When Ba2SrPbO5 [P-42m] is calculated with rev-vdW-DF2 (remark: doubtful: it includes the strain energy of another functional's geometry), the excess enthalpy over a mechanical mixture of P-43m Ba3PbO5 and P-43m Sr3PbO5 is 0.902 meV atom⁻¹.